Simulation summary

H_i near the SiO2/4H-SiC(0001) and (000-1) interfaces (structure model 3), 1.7 Å into the 4H-SiC from interface 1, the Si face, (0001), of 4H-SiC against SiO2, bonded to 1 C at charge +1, bonded to 3 Si at charge -1 | HISS (remark: one site in one model; a metastable level in HSE06; the same calculation in HSE06 missed its lab check) | transition level above valence band of 4H-SiC (+1/0) 2.84 eV | transition level above valence band of 4H-SiC (0/-1) 1.82 eV